Simulation summary

Within TASK, a nitrogen dangling bond with three Ga neighbours plus an added F atom, near the interface of SiO2 grown on the polar faces of GaN (at a depth of 1.1 Å in GaN, measured from interface 2 between its N face (000-1) and SiO2) (remark: one site in one model; a lower structure may be missing; the passivant doesn't stay bonded at the defect; the defect moves or rebonds away from this site; the same calculation in HSE06 missed its lab check) is found to have a transition level above valence band of GaN (0/-1) of 1.18 eV and a transition level above valence band of GaN (-1/-2) of 1.73 eV.
vacant N site near the boundary between Si3N4 and GaN(1-100) (site in the amorphous Si3N4 film, 1.3 Å off interface 2, CN = 3 (Si)) was studied in r²SCAN (remark: one site in one model; a metastable level in HSE06; the glass itself may hold the carrier; the defect moves or rebonds away from this site; not converged with the cell's size; the same calculation in HSE06 missed its lab check), where its transition level above valence band of GaN (+3/+2) equals 1.37 eV and its transition level above valence band of GaN (+2/+1) equals 1.36 eV.
Within HISS, a single aluminum vacancy near the interface of fully strained Al0.5Ga0.5N on (0001)-oriented GaN (d = 4.1 Å from interface 1 into Al0.5Ga0.5N, the Ga face (0001) of GaN against Al0.5Ga0.5N, 4-fold N coordination) (remark: one site in one model; the defect moves or rebonds away from this site; not converged with the cell's size; the same calculation in HSE06 missed its lab check) is found to have a transition level above valence band of GaN (+4/+3) of 0.51 eV and a transition level above valence band of GaN (+3/0) of 1.14 eV.
Within HSE, interstitial H in the near-interface region of the Al2SiO5/GaN(0001) system (Ga-face (0001) GaN against a-Al2SiO5, interface 1, 5.0 Å into the amorphous side, neighbours 1 O (charge +1) or 1 Si (charge -1)) (remark: one site in one model; one charge is only metastable; this method missed its lab check) is found to have a transition level above valence band of GaN (+1/-1) of 3.26 eV, a transition level below conduction band of GaN (+1/-1) of -0.05 eV, a transition level above valence band of amorphous Al2SiO5 (+1/-1) of 4.12 eV and a transition level below conduction band of amorphous Al2SiO5 (+1/-1) of 1.60 eV.
Within r²SCAN, O on N's site with added H near the interface of Al2O3 on GaN(0001) (at a depth of 6.2 Å in GaN, measured from interface 2 between its N face (000-1) and Al2O3) (remark: one site in one model; one charge is only metastable; the passivant doesn't stay bonded at the defect; the same calculation in HSE06 missed its lab check) is found to have a transition level above valence band of GaN (+2/+1) of 2.69 eV.
Within HISS, an N vacancy with added 2 H near the interface of pseudomorphic Al0.25Ga0.75N on GaN(0001) (1.6 Å into the GaN from interface 1, the Ga face, (0001), of GaN against Al0.25Ga0.75N) (remark: one site in one model; a metastable level in HSE06; its depth differs with its charge; the same calculation in HSE06 missed its lab check) is found to have a transition level above valence band of GaN (+2/+1) of 0.13 eV.
interstitial H in the near-interface region of the HfO2/GaN(0001) system (Ga-face (0001) GaN against a-HfO2, interface 1, 1.3 Å into the amorphous side, neighbours 1 O (charge +1) or 2 Hf (charge -1)) was studied in r²SCAN (remark: one site in one model; a metastable level in HSE06; includes a wider rearrangement of the stack; the H stays a proton, with its electrons on the stack's own atoms; not converged with the cell's size; the same calculation in HSE06 missed its lab check), where its transition level above valence band of GaN (0/-1) equals 1.38 eV.